Calculated properties

## hydrogen-terminated silicon (111) with one Si-H bond per top-layer atom, etch step (*Si)3Si• + CHF3(g) → (*Si)3SiF + CHF2(g) (the dangling bond taking F from CHF3), 1.15 nm² surface cell
RPBE//r²SCAN+rVV10 results
remark: not checked against measurements
initial-state adsorption energy E_ad (negative for binding): 0.10 eV
reaction energy from separated reactants to separated products: -0.30 eV
energy change on forming the adsorbed products from the separated reactants: -0.17 eV
desorption energy E_des of the volatile product: -0.14 eV